Computed values

With GGA-PBEsol, we obtain for Ti3Pt3GeSi2 (P-6) a heat of formation of -0.97 eV atom⁻¹.
Calculations on ordered Sr0.5Ca0.5SnO3 (P4/mmm) with HSE06@PBE yield a theoretical smallest valence-to-conduction band gap at the same k-point of 3.768 eV.
Calculations on HfTa (R-3m) with GGA-PBEsol yield a D_calc of 15.12 g/cm^3, an average nearest-neighbor distance of 3.033 Å, a lattice parameter a of 3.033 Å, a unit-cell parameter c of 14.87 Å and a ⟨dNN⟩ (Hf site, 12-fold coordination) of 3.033 Å.
With MACE-MPA-0 (machine-learned potential), we obtain for ordered LiTa0.5Nb0.5O3 (C2) (remark: without LO-TO splitting) a highest Γ-point phonon frequency of 725 cm^-1.
Calculations on an isolated sheet of InSe (-1.2% uniaxial strain in its plane, at right angles to a shortest lattice vector) with PBE0@PBE yield a CBM depth below vacuum of 3.94 eV.
Calculations on ordered Sn0.5Ge0.5 (F-43m) (+1% uniaxial strain along [111], other dimensions held) with GGA-PBE yield an average nearest-neighbor distance of 2.698 Å, a shortest Sn–X distance (X in the first shell) of 2.698 Å and a distance from Sn to its farthest first-shell neighbor of 2.706 Å.
With LDA, we obtain for Sn2GePb (P3m1) a theoretical band gap of 0.00 eV.
With GGA-PBE, we obtain for hcp Rh (P63/mmc) (+2.4% uniaxial strain along [11-20], other dimensions held) a wavenumber of the lowest-lying optical phonon at the Brillouin zone centre (negative if imaginary) of 142.9 cm^-1.